Calculated properties

rev-vdW-DF2 gives TaI$_4$/TaSi$_2$(10-12) (Si-terminated) a d$_{min}$(Ta–Si), adsorbate Ta to surface Si of 2.53 angstrom, a shortest adsorbate-surface Ta-Ta bond length of 3.10 angstrom, a d$_{min}$(I–Ta), adsorbate I to surface Ta of 2.95 angstrom, a d$_{min}$(I–Si), adsorbate I to surface Si of 2.61 angstrom and a largest Ta-I bond length inside the adsorbate of 3.25 angstrom.